r2SCAN meta-GGA gives ordered Hg0.5Zn0.5Se (space group Pmc2_1) a lowest optical phonon at the zone centre (negative if imaginary) of 21.41 cm⁻¹, a mean lattice thermal conductivity at 300 K of 1.344 W/(m K) and a mean lattice thermal conductivity at 300 K with a single isotope of each element of 1.352 W/(m K).

PET-OMat-S (machine-learned potential) predicts that InMgSrBa (space group F-43m) has a lowest optical phonon at the zone centre (negative if imaginary) of 66.05 cm⁻¹.